DFT results

AM05 run on corundum-type Ga₂O₃, Zn-for-Ga substitution, 1/16 substitution (remark: doubtful: it includes the strain energy of another functional's geometry) finished: substitution energy = 2.86 eV